Computed values

Within r2SCAN+U, Sr3NiO5 (C2/c) is found to have a net moment of 0.00 μB per atom.
LiMgIrH6 (F-43m) was studied in DFT-HSE06, where its calculated least direct gap equals 5.27 eV and its calculated band gap with spin-orbit coupling equals 4.50 eV.
Zn2Ca3O5 (Pmn2_1, No. 31) was studied in DFT-r2SCAN, where its volume equals 13.1 Å³ per atom.
Within DFT-r2SCAN, NbTa4Ti5Cu5O25 (C2/m, No. 12) is found to have an energy of formation of -2.64 eV per atom.
Co8AsP7O28 (P1, No. 1) was studied in r2SCAN+U, where its mean voltage with Li down to 1.5 V equals 2.81 V, its capacity for Li down to 1.5 V equals 465 mAh/g, its change of volume with Li down to 1.5 V equals 32 % and its share of the capacity that fully reducing Co could supply equals 76 %.
dilithium oxide (P-62m, No. 189) was studied in DFT-r2SCAN, where its density equals 2.21 g/cm³, its energy above competing phases equals 115 meV/atom and its cohesive energy equals 3.87 eV/atom. In the lab, Li2O (Fm-3m) shows a density of 2 g/cm³ (293 K) and a cohesive energy of 3.99 eV per atom (atomization enthalpy at 298 K, from measured heats, thermochemical cycle).
Within DFT-HSE06, La2NI3 (Cmme, No. 67) is found to have a calculated band gap of 2.52 eV.
Within r2SCAN+rVV10, MnSi2Bi (C2/m, No. 12) is found to have a volume of 17.4 Å³ per atom.
VBaO3 (Pm-3m, No. 221) was studied in DFT-r2SCAN, where its calculated band gap equals 0.00 eV.
Within r2SCAN+rVV10, TaSiN2H (P3m1, No. 156) is found to have a volume of 10.7 Å³ per atom.
Nb18CaO45 (C2/m, No. 12) was studied in DFT-r2SCAN, where its bulk modulus equals 170 GPa.
Ru2CaGe2 (I4/mmm, No. 139) was studied in DFT-r2SCAN, where its shear modulus equals 56 GPa and its Young's modulus equals 144 GPa.
Ba3YInSb4 (Pnnm) was studied in DFT-HSE06, where its volume equals 38.2 Å³ per atom.
CoSbO2(PO4) (P-1) was studied in r2SCAN+U+rVV10, where its volume equals 11.2 Å³ per atom.
MoCu4O5 (Cm, No. 8) (nonmagnetic calculation) was studied in DFT-r2SCAN, where its calculated band gap equals 0.54 eV.
SrAg2F4 (P4/nmm) was studied in r2SCAN+rVV10, where its shear modulus equals 15 GPa and its Young's modulus equals 42 GPa.
SnCa3O4 (P2_1/m, No. 11) was studied in DFT-r2SCAN, where its volume equals 15.5 Å³ per atom.
yttrium(III) fluoride (P6_3/m, No. 176) (nonmagnetic calculation) was studied in r2SCAN+rVV10, where its density equals 4.61 g/cm³ and its cohesive energy equals 6.26 eV/atom. In the lab, YF3 (Pnma) shows a cohesive energy of 6.14 eV per atom (heats of formation). In the lab, YF3 (orthorhombic YF3 type, Pnma) shows a density of 5.069 g/cm³ (X-ray density, X-ray diffraction).
Within DFT-HSE06, Al2Zn3SiO8 (C2/m, No. 12) is found to have a calculated band gap of 4.46 eV.
difluorophosphoric anhydride (C2/c, No. 15) was studied in DFT-r2SCAN, where its density equals 2.28 g/cm³ and its cohesive energy equals 4.60 eV/atom.
GaTe2O4F3 (C2/c, No. 15) was studied in G₀W₀@r2SCAN (with r2SCAN's spin-orbit coupling added), where its calculated least direct gap by G0W0 with spin-orbit coupling equals 6.28 eV and its calculated excess of the least direct gap over the band gap by G0W0 with spin-orbit coupling equals 0.00 eV.
Within r2SCAN+rVV10, ScAuMgSiS4 (P2_1/c, No. 14) is found to have a net moment of 0.00 μB per atom.
Ti9PbSi2C6 (R3m) was studied in DFT-r2SCAN, where its volume equals 12.6 Å³ per atom.
SnTl2GeTe4 (I-42m, No. 121) was studied in DFT-r2SCAN, where its net moment equals 0.00 μB per atom.
NbLaBaO5 (P2_1/c, No. 14) was studied in DFT-r2SCAN, where its volume equals 15.6 Å³ per atom.
lithium metathiogermanate (Cmc2_1, No. 36) was studied in evGW0, where its calculated band gap equals 4.56 eV.
Within DFT-HSE06, Ca3NbO5 (P21/c) is found to have an energy of formation of -2.92 eV per atom.
Within DFT-r2SCAN, Fe2P-type dipalladium silicide is found to have a shear modulus of 53 GPa and a Young's modulus of 146 GPa.
Co4Ge (I4/m, No. 87) was studied in DFT-r2SCAN, where its volume equals 11.4 Å³ per atom.
Within DFT-r2SCAN, a (0001)-oriented surface of Al2Ru3MnZr6O2 (R-3m, No. 166) is found to have a surface energy of 1.96 J/m².
Ni2ZrS4 (P4122) was studied in r2SCAN+rVV10, where its density equals 4.46 g/cm³, its energy above competing phases equals 89 meV/atom, its cohesive energy equals 4.98 eV/atom and its states at Fermi level equals 0.25 per eV per atom.
Within r2SCAN+rVV10, RuTiTeO7 (P2_12_12_1, No. 19) is found to have a largest atomic moment of 0.88 μB and a magnetisation of 0.00 T.